Within HSE06, AgSTl (P4/nmm, #129) is found to have a computed energy band gap of 1.15 eV.

Within PBEsol, ordered In$_{0.5}$Al$_{0.5}$Se (R3m, #160) (remark: without LO-TO splitting) is found to have a highest Γ-point phonon frequency of 342 cm^-1.

Within WC, Zr4N2TeSe (P-6m2) is found to have a computed energy band gap of 0.00 eV.

Al$_3$Ti$_2$Zn (P6$_3$/mmc, #194) was studied in PBEsol, where its electronic DOS in a window of about ±0.4 eV centered on the Fermi energy equals 0.661 states/eV per atom, its arithmetic mean of the Voigt and Reuss shear moduli equals 90.91 GPa, its VRH Young's modulus equals 217.6 GPa, its elastic stiffness coefficient c$_{11}$ equals 249.0 GPa, its elastic stiffness coefficient c$_{12}$ equals 47.36 GPa and its elastic stiffness coefficient c$_{13}$ equals 60.84 GPa.

LuMoN3 (Cmcm) was studied in PBEsol, where its lowest optical phonon frequency at Γ (imaginary shown as negative) equals 84.06 cm^-1.

Bi2Sb2S2Te3Se (Cm) was studied in LDA, where its m$_e$* equals 0.12 m₀.

chalcopyrite AlCuSe$_2$ (+2.25% strain applied along the [110] axis) was studied in r²SCAN, where its elastic strain energy equals 2.798 meV/atom and its uniaxial stress σ (positive in tension) equals 1.833 GPa.

ordered Rb$_{0.75}$K$_{0.25}$I (Cmmm, #65) (ε$_{biax}$ = -3% in the (001) plane) was studied in r²SCAN, where its elastic strain energy equals 6.030 meV/atom and its average in-plane stress (σ$_{xx}$ + σ$_{yy}$)/2 (tensile > 0) equals -0.694 GPa.

CoGa$_4$Ge$_4$Ni$_3$ (I-42m, #121) (-2.4% strain applied along the [110] axis) was studied in r²SCAN, where its strain averaged over the two transverse directions equals 0.619 %.

Within rVV10, ZrTiSe6 (Pm) is found to have an electronic DOS in a window of about ±0.4 eV centered on the Fermi energy of 0.173 states/eV per atom, an arithmetic mean of the Voigt and Reuss shear moduli of 17.90 GPa, a VRH Young's modulus of 45.99 GPa, an ω$_{max}$(Γ) of the simulation cell of 301.2 cm^-1, an E$_{mix}$ (ref. ZrSe$_3$ and TiSe$_3$, both P21/m) of 10.54 meV/atom and a Hill-averaged Poisson ratio of 0.285.

B$_4$MoSi (Immm, #71) (at the lattice parameters of MoAlB$_4$) was studied in HSE06, where its computed energy band gap equals 0.00 eV.

Within HSE06, AlNb$_2$V$_3$ (R-3m, #166) is found to have a formation energy per atom of -0.18 eV per atom.

RhMg (R-3m) was studied in r²SCAN, where its Θ$_D$ (elastic) equals 414.4 K.

Within MS0, HfMg$_2$O$_6$Ti (R3, #146) (remark: doubtful) is found to have a hole effective mass (harmonic mean over directions) of 2.685 m₀.

P$_2$PbTe$_4$ (R-3m, #166) was studied in HSE06, where its computed energy band gap equals 0.77 eV.

Within SCAN, CsSbSn (R3m, #160) (remark: doubtful: it includes the strain energy of another functional's geometry) is found to have a formation energy per atom of -0.38 eV per atom.

Ag$_2$AuCaY$_2$ (I4mm, #107) was studied in r2SCAN+D3(BJ)-ATM, where its V/N equals 23.5 Å³ per atom.

AuCs$_5$O$_2$S (P4/mmm, #123) was studied in LAK, where its m$_e$* equals 0.99 m₀.

Bi2WO6 (Aea2) (-2.25% uniaxial strain along [010]) was studied in CAM-B3LYP, where its computed energy band gap equals 6.23 eV.

HfO$_7$Si$_2$V (C2, #5) was studied in HSE06, where its cell length a equals 6.528 Å, its b equals 8.524 Å, its c equals 4.715 Å, its density ρ equals 5.149 g/cm3, its mean nearest-neighbour (NN) spacing equals 1.707 Å and its conventional-cell β equals 102.2 °.

Within r²SCAN, C$_2$Nb$_4$SiSn (P-6m2, #187) is found to have a formation energy per atom of -0.57 eV per atom.

Ta6PtSn (Pm-3) was studied in TPSS, where its V/N equals 17.9 Å³ per atom.

GaLiS$_4$Sn (I-4, #82) was studied in r²SCAN, where its formation energy per atom equals -0.88 eV per atom.

Within PBEsol, Ru4NiPd3P4 (P-43m) (remark: doubtful) is found to have an electronic DOS in a window of about ±0.4 eV centered on the Fermi energy of 0.509 states/eV per atom.